Simulation summary

AuCs2O4P [No. 12] / r2SCAN meta-GGA / calculated density: 4.95 g/cc / cohesive energy Ec: 4.40 eV/atom
BiInPb [No. 186] / r2SCAN+rVV10 / calculated density: 9.80 g/cc / cohesive energy Ec: 2.74 eV/atom / DOS at EF: 0.498 per eV per atom